DFT results

r2SCAN+U gives CoIrO3 (R3c, #161) a formation enthalpy of -1.01 eV per atom.